compound & space group & case & functional & remark & hole effective mass m$_{h}$* harmonically averaged over directions [m0] \\
\hline
CS$_{2}$ & Cmce & at 3 GPa & r2SCAN+D3(BJ) & doubtful & 0.804 \\